Q: What does r2SCAN meta-GGA give for Ca2Ag5Zn5 in Pmmm?
A: The a-axis lattice constant is 4.470 angstrom, the unit cell dimension b is 5.309 angstrom and the cell parameter along the c axis is 9.498 angstrom.

Q: What does r2SCAN meta-GGA give for Al_Mg in MgNi4P2 in P4_2/mnm (1 in 4)?
A: The a-axis lattice constant is 6.996 angstrom, the cell parameter along the c axis is 3.432 angstrom, the ⟨d⟩ from the doped site to its 14 NNs is 2.812 angstrom and the relative variation of the volume per atom is -0.213 %.

Task: estimate the r2SCAN meta-GGA result for Pt_Au in La2AuIn8 in P4/mmm (1 in 4).
Answer: a-axis lattice constant 4.804 angstrom, cell parameter along the c axis 12.38 angstrom, ⟨d⟩ from the doped site to its 8 NNs 2.811 angstrom and relative variation of the volume per atom -0.725 %

Task: estimate the DFT (PBEsol) result for Pt_Cu (next to 6 Au and 6 Cu) in Au4Cu5 in I4/mmm (1 in 15).
Answer: a-axis lattice constant 8.094 angstrom, cell parameter along the c axis 3.860 angstrom, ⟨d⟩ from the doped site to its 12 NNs 2.718 angstrom and relative variation of the volume per atom 0.975 %

Task: estimate the r2SCAN+rVV10 result for ordered W0.25Mo0.75S1.5Se0.5 in Imm2.
Answer: a-axis lattice constant 3.206 angstrom, unit cell dimension b 25.29 angstrom and cell parameter along the c axis 5.547 angstrom

Task: estimate the DFT (PBEsol) result for a thin (110)-oriented layer of La3Zn2Al (about 13 Å thick).
Answer: a-axis lattice constant 5.185 angstrom, unit cell dimension b 11.37 angstrom, average nearest-neighbor distance 3.125 angstrom and geometric thickness (center to center of the outermost atoms) 10.42 angstrom

Q: What does DFT (PBEsol) give for NpIrSn in P-62m?
A: The a-axis lattice constant is 7.295 angstrom, the cell parameter along the c axis is 3.979 angstrom, the volumetric mass density is 14.89 g/cm³, the average nearest-neighbor distance is 2.812 angstrom and the shortest interatomic distance is 2.722 angstrom.

Q: What does r2SCAN+D3(BJ) give for HfTaS3Se in Pm?
A: The a-axis lattice constant is 6.002 angstrom, the unit cell dimension b is 3.508 angstrom, the cell parameter along the c axis is 6.103 angstrom, the volumetric mass density is 6.909 g/cm³, the average nearest-neighbor distance is 2.501 angstrom and the angle between the a and c axes of the conventional cell is 90.07 degrees.

Task: estimate the r2SCAN meta-GGA result for Zr_Pd in CsCl-type PdAl (1 in 16).
Answer: a-axis lattice constant 3.075 angstrom, ⟨d⟩ from the doped site to its 8 NNs 2.766 angstrom and relative variation of the volume per atom 2.356 %

Task: estimate the r2SCAN meta-GGA result for Si_C in NbCrGaC in P6_3mc (1 in 8).
Answer: a-axis lattice constant 3.100 angstrom, cell parameter along the c axis 12.63 angstrom, ⟨d⟩ from the doped site to its 6 NNs 2.405 angstrom and relative variation of the volume per atom 3.131 %

Q: What does DFT (PBEsol) give for Ag_Fe (next to 4 Fe and 4 Ge) in Fe3Ge in Fm-3m (4.17% Ag)?
A: The a-axis lattice constant is 5.675 angstrom, the ⟨d⟩ from the doped site to its 8 NNs is 2.563 angstrom and the relative variation of the volume per atom is 2.319 %.

Task: estimate the HSE06 hybrid DFT result for F_O (site 2 of 2) in a sheet of MoO2Cl2 (1 in 8).
Answer: a-axis lattice constant 3.881 angstrom, unit cell dimension b 8.053 angstrom, geometric thickness (center to center of the outermost atoms) 4.463 angstrom, mean distance between the dopant and the closest atom 2.066 angstrom and per-atom area change ΔA/A0 0.904 %

Task: estimate the DFT (PBEsol) result for Na_Zr (site 1 of 2) in ordered Hf0.2Zr0.8Co in P4/mmm (1 in 16).
Answer: a-axis lattice constant 3.142 angstrom, cell parameter along the c axis 15.62 angstrom, ⟨d⟩ from the doped site to its 8 NNs 2.849 angstrom and relative variation of the volume per atom -0.135 %

Q: What does r2SCAN meta-GGA give for Zn_Rh (12-fold site) in Rh2Al5 in P6_3/mmc (1 in 8)?
A: The a-axis lattice constant is 7.934 angstrom, the cell parameter along the c axis is 7.819 angstrom, the ⟨d⟩ from the doped site to its 12 NNs is 2.730 angstrom and the relative variation of the volume per atom is 0.780 %.

Task: estimate the DFT (PBEsol) result for Pd_Au (site 2 of 3) in ordered LaAu2Ga1.5Al0.5 in C222 (1 in 12).
Answer: a-axis lattice constant 6.214 angstrom, unit cell dimension b 6.278 angstrom, cell parameter along the c axis 10.37 angstrom, ⟨d⟩ from the doped site to its 4 NNs 2.547 angstrom and relative variation of the volume per atom -0.500 %

Task: estimate the r2SCAN meta-GGA result for Mg_Zn (next to 4 Ru and 8 Zn) in RuAg2Zn5 in C2/m (1 in 20).
Answer: a-axis lattice constant 5.557 angstrom, unit cell dimension b 5.551 angstrom, cell parameter along the c axis 8.074 angstrom, ⟨d⟩ from the doped site to its 12 NNs 2.739 angstrom and relative variation of the volume per atom 0.814 %

Q: What does DFT (PBEsol) give for a thin (110)-oriented layer of FeCo5Al4 (about 8 Å thick)?
A: The a-axis lattice constant is 3.993 angstrom, the unit cell dimension b is 14.09 angstrom, the average nearest-neighbor distance is 2.395 angstrom and the geometric thickness (center to center of the outermost atoms) is 6.247 angstrom.

Task: estimate the r2SCAN meta-GGA result for Ag5CuAl4 in Pm.
Answer: a-axis lattice constant 2.862 angstrom, unit cell dimension b 4.524 angstrom and cell parameter along the c axis 12.32 angstrom

Q: What does r2SCAN meta-GGA give for Si_Al in BaMg5Al2 in Immm (1 in 16)?
A: The a-axis lattice constant is 4.572 angstrom, the unit cell dimension b is 8.318 angstrom, the cell parameter along the c axis is 10.99 angstrom, the ⟨d⟩ from the doped site to its 7 NNs is 2.837 angstrom and the relative variation of the volume per atom is -0.674 %.

Task: estimate the r2SCAN meta-GGA result for O_C (site 3 of 3) in Zr2Ta3C5 in R-3m (6.67% O).
Answer: a-axis lattice constant 3.227 angstrom, cell parameter along the c axis 39.55 angstrom, ⟨d⟩ from the doped site to its 6 NNs 2.413 angstrom and relative variation of the volume per atom 0.702 %

Task: estimate the r2SCAN meta-GGA result for Zr2AuAl2 in C2/m.
Answer: a-axis lattice constant 10.30 angstrom, unit cell dimension b 4.203 angstrom, cell parameter along the c axis 9.910 angstrom and angle between the a and c axes of the conventional cell 116.7 degrees

Task: estimate the r2SCAN meta-GGA result for Ni_Si (site 2 of 3) in orthorhombic BaSi2 in Pnma (1 in 16).
Answer: a-axis lattice constant 8.760 angstrom, unit cell dimension b 6.752 angstrom, cell parameter along the c axis 11.84 angstrom, ⟨d⟩ from the doped site to its 3 NNs 2.376 angstrom and relative variation of the volume per atom -1.290 %

Task: estimate the r2SCAN meta-GGA result for Rh4NiSi2 in R-3m.
Answer: a-axis lattice constant 4.034 angstrom, cell parameter along the c axis 19.74 angstrom, volumetric mass density 9.426 g/cm³, average nearest-neighbor distance 2.437 angstrom and shortest interatomic distance 2.409 angstrom

Task: estimate the HSE06 hybrid DFT result for K_Y in M-YTaO4 (1 in 8).
Answer: a-axis lattice constant 7.159 angstrom, unit cell dimension b 11.00 angstrom, cell parameter along the c axis 5.110 angstrom, ⟨d⟩ from the doped site to its 8 NNs 2.678 angstrom and relative variation of the volume per atom 3.135 %

Q: What does DFT (PBEsol) give for a thin (100)-oriented layer of Pt2ZnGa2 (about 14 Å thick (on the ordered crystal's own axes))?
A: The a-axis lattice constant is 3.199 angstrom, the unit cell dimension b is 6.943 angstrom, the average nearest-neighbor distance is 2.529 angstrom and the geometric thickness (center to center of the outermost atoms) is 12.71 angstrom.

Task: estimate the HSE06+D3 result for Bi2Se2Te in Cm.
Answer: a-axis lattice constant 7.294 angstrom, unit cell dimension b 4.210 angstrom, cell parameter along the c axis 10.30 angstrom, volumetric mass density 7.603 g/cm³, average nearest-neighbor distance 2.960 angstrom and average nearest-neighbor distance around Se (CN = 3) 2.962 angstrom
When Bi2Se2Te (tetradymite structure, R-3m) is measured, the density is 7.94 g/cm³ (from X-ray cell).

Q: What does r2SCAN meta-GGA give for CaIrGa4 in Pmma?
A: The a-axis lattice constant is 7.868 angstrom, the unit cell dimension b is 4.011 angstrom and the cell parameter along the c axis is 6.944 angstrom.

Task: estimate the r2SCAN meta-GGA result for ScPd5In2 in I4/mmm.
Answer: a-axis lattice constant 4.184 angstrom and cell parameter along the c axis 15.14 angstrom

Task: estimate the HSE06 hybrid DFT result for S_Cl (site 2 of 2) in Rb2NiCl5 in I4mm (1 in 20).
Answer: a-axis lattice constant 7.166 angstrom, cell parameter along the c axis 9.690 angstrom, mean distance between the dopant and the closest atom 2.128 angstrom and relative variation of the volume per atom 0.514 %

Task: estimate the r2SCAN meta-GGA result for Pd2Sn in P-62m.
Answer: a-axis lattice constant 7.401 angstrom, cell parameter along the c axis 3.223 angstrom, volumetric mass density 10.80 g/cm³, average nearest-neighbor distance 2.693 angstrom and shortest interatomic distance 2.644 angstrom
In the lab, Pd2Sn (paolovite, Pnma) shows a density of 11.08 g/cm³ (calculated from cell, X-ray).

Task: estimate the DFT (PBEsol) result for TiPt in Pnma.
Answer: a-axis lattice constant 5.057 angstrom, unit cell dimension b 4.433 angstrom, cell parameter along the c axis 5.441 angstrom, volumetric mass density 13.23 g/cm³, average nearest-neighbor distance 2.642 angstrom and shortest interatomic distance 2.642 angstrom

Q: What does r2SCAN meta-GGA give for Ta_Y (site 1 of 3) in Y5Ag in P4/mmm (1 in 20)?
A: The a-axis lattice constant is 3.559 angstrom, the cell parameter along the c axis is 13.89 angstrom, the ⟨d⟩ from the doped site to its 12 NNs is 3.431 angstrom and the relative variation of the volume per atom is -3.300 %.